First-principles data

Sn2CuO3 (space group P4/nmm), sheet, 2 layers by DFT (LDA) → computed energy band gap 0.00 eV